half-Heusler MgPtSb, (110) biaxial strain, ε = +1% by r2SCAN-L → computed band gap 0.00 eV
MgYSn2 (I4/mmm, no. 139) by PBEsol → volume 23.8 Å³/atom
BaSrBiAsO6 (R3, no. 146) by LC-ωPBE → lowest optical phonon at the zone centre (negative if imaginary) 33.91 cm⁻¹
Al5Sb3Se3 (Pmm2, no. 25) by LDA → computed smallest direct gap 0.555 eV